First-principles data

compound & symmetry & case & functional & result \\
\hline
Lu$_2$Pt$_5$Si$_2$ & P4/mmm & - & r²SCAN & frequency of the lowest Γ-point optical mode (negative values denote imaginary frequencies) 70.64 cm⁻¹ \\
La$_2$Ni$_4$ZnGa$_3$ & P$\bar{4}$m2 & ε_[110] = +2.4%, uniaxial & r²SCAN & volume per atom 17.3 A^3/atom \\